DFT results

Ga3Nb2Ni (P63/mmc) / r2SCAN / absorptive part of the interband relative permittivity at 0.5 eV: 54 / absorptive part of the interband relative permittivity at 0.75 eV: 54 / absorptive part of the interband relative permittivity at 1 eV: 43 / absorptive part of the interband relative permittivity at 1.25 eV: 31 / absorptive part of the interband relative permittivity at 1.5 eV: 22 / absorptive part of the interband relative permittivity at 2 eV: 24